First-principles data

## orthorhombic TiSi₂ (space group Cmcm), randomly distributed O interstitials, 12.1 per 100 lattice sites, begun on the site that a later DFT search found
r2SCAN on PBEsol geometries results
change in energy per interstitial (if begun instead on the site that a learned potential chose): -0.05 eV